Simulation summary

| Compound | System | Functional | Remark | Domain-wall motion barrier without the defect, for the same wall area [eV] |
|---|---|---|---|---|
| substitutional La_Hf defect at the (100) 180° domain wall of Pca2_1 Hf0.5Zr0.5O2 | tetragonal pattern unchanged across the wall, polar layers unshifted, cations ordered in alternating planes ⊥ c, charge q = -1, defect position (0, 0, 0) in nonpolar parent-cell coordinates, wall area 51 Å²/defect, non-crossing wall motion (each O stays in its own cation tetrahedron) | HSE06 on r²SCAN+rVV10 geometries | not checked against measurements; depends on the cell's width | 0.297 |
| Si in place of Hf paired with a vacancy of O at the 180° domain wall on (010) in polar orthorhombic (Pca21) Hf0.5Zr0.5O2 | with the tetragonal pattern reversed and the polar layers in register, which is locally Pbca, cations ordered in planes that alternate along c, charge 0, defect at (0, 0, 0) and (0.25, -0.25, -0.25) of the non-polar parent's cell, 3-fold O site, one defect per 53 Å² of wall, wall moving with oxygen crossing the cation plane | r²SCAN on r²SCAN+rVV10 geometries | not checked against measurements | 0.774 |
| Mg in place of Ti paired with a vacancy of O at the 180° domain wall on (100) in tetragonal PbTiO3 | with a and b clamped to SrTiO3, charge 0, defect at (0.5, 0.5, 0.5) and (0.5, 0.5, 0) of the non-polar parent's cell, one defect per 65 Å² of wall, wall moving held flat | PBEsol on r²SCAN+rVV10 geometries | not checked against measurements | 0.317 |
| V_O at the 180° (010) domain wall in orthorhombic Pca2_1 HfO2 | 4-coordinate O site, defect at (0.25, 0.25, 0.25) of the nonpolar prototype cell, charge state +1, one per 53 Å² of a Pbca-type wall that reverses the tetragonal pattern, keeps polar-layer registry and moves with O crossing the cation plane | r²SCAN on r²SCAN+rVV10 geometries | not checked against measurements | 0.856 |
| Y substituting for Hf paired with an O vacancy at the 180° domain wall on (010) in polar orthorhombic (Pca2₁) Hf0.5Zr0.5O2 | polar layers in register with no change of tetragonal pattern, alternating cation planes normal to c, complex with q = +1 at (0, 0, 0) and (-0.25, -0.25, -0.25) referred to the non-polar parent cell, O site in 3-fold coordination, domain boundary area of 53 Å² per complex, boundary moving while oxygen ions remain in their cation tetrahedra | r²SCAN+rVV10 | not checked against measurements | 0.141 |
| Fe in place of Li at the 180° domain wall on (11-20) in R3c LiNbO3 | the Y wall, charge +2, defect at (0.25, 0.25, 0.25) of the non-polar parent's rhombohedral cell, one defect per 82 Å² of wall | r²SCAN on r²SCAN+rVV10 geometries | not checked against measurements | 0.213 |
| substitutional Y_Hf defect at the (100) 180° domain wall of Pca2_1 HfO2 | defect of charge -1 at (0.5, 0, 0.5) in paraelectric parent coordinates, one per 51 Å² of wall, tetragonal pattern unreversed, polar layers unshifted, oxygen staying within its cation tetrahedron as the wall advances | LDA on r²SCAN+rVV10 geometries | not checked against measurements; depends on the cell's width | 0.316 |
| wurtzite AlN with Mn replacing Al at the 180° domain wall on (10-10) | inversion boundary IDB* with zigzag structure, defect with q = -1, periodic wall area 93 Å² per defect, wall moved without bending | PBEsol on r²SCAN+rVV10 geometries | not checked against measurements | 2.868 |
| Sr in place of Zr at the 180° domain wall on (010) in polar orthorhombic (Pca21) ZrO2 | with the tetragonal pattern kept and the polar layers in register, charge -2, defect at (0, 0, 0) of the non-polar parent's cell, one defect per 54 Å² of wall, wall moving with oxygen staying in its cation tetrahedron | r²SCAN on r²SCAN+rVV10 geometries | not checked against measurements | 0.056 |
| wurtzite ZnO with Al replacing Zn at the 180° domain wall on (21-30) | kinked IDB*, kink spacing 2½ cells, migrating by kink motion, charge state +1, one defect per 89 Å² of wall | r²SCAN+rVV10 | not checked against measurements | 0.491 |
| Ce in place of Hf at the 180° domain wall on (100) in polar orthorhombic (Pca21) HfO2 | with the tetragonal pattern kept and the polar layers in register, charge 0, defect at (0, 0, 0) of the non-polar parent's cell, one defect per 51 Å² of wall, wall moving with oxygen staying in its cation tetrahedron | PBEsol on r²SCAN+rVV10 geometries | not checked against measurements; depends on the cell's width | 0.321 |
| substitutional H_O defect at the (010) 180° domain wall of Pca2_1 HfO2 | tetragonal mode preserved across the wall, polar layers in registry, charge state +1, defect at (0.25, 0.75, 0.25) in the nonpolar parent cell, 3-fold coordinated O site, one defect per 53 Å² of wall, wall motion with O remaining inside its cation tetrahedron | r²SCAN+rVV10 | not checked against measurements | 0.264 |
| (Sc_Al, V_N) defect pair at the 180° domain wall parallel to (21-30) in hexagonal wurtzite AlN | IDB* with kinks 2.5 u.c. apart, migration step = shift of the existing kinks, q = +1, r1 = (0.333, 0.667, 0), r2 = (-0.333, 0.333, 0) (fractional, nonpolar parent cell), A_wall = 82 Å² per defect | PBEsol on r²SCAN+rVV10 geometries | not checked against measurements | 0.940 |
| La substituting for Hf paired with an O vacancy at the 180° domain wall on (010) in polar orthorhombic (Pca2₁) HfO2 | tetragonal order retained and polar layers in registry across the DW, defect charge +1, sites (0, 0, 0) and (0.25, -0.25, 0.25) of the nonpolar reference cell, O site coordination 3, 1 pair/53 Å² of DW, DW propagation by intra-tetrahedral O displacement | r²SCAN+rVV10 | not checked against measurements | 0.264 |
| positively charged hydrogen interstitial bound to N at the 180° domain wall on the (11-20) plane of wurtzite AlN | armchair inversion domain boundary, defect charge state +1, one defect per 107 Å² of wall area, wall kept planar as it moves | r²SCAN+rVV10 | not checked against measurements | 2.042 |
| La substituting for Zr paired with an O vacancy at the 180° domain wall on (010) in polar orthorhombic (Pca2₁) ZrO2 | tetragonal order retained and polar layers in registry across the DW, defect charge +1, sites (0, 0, 0) and (0.25, -0.25, 0.25) of the nonpolar reference cell, O site coordination 3, 1 pair/54 Å² of DW, DW propagation by intra-tetrahedral O displacement | r²SCAN+rVV10 | not checked against measurements | 0.096 |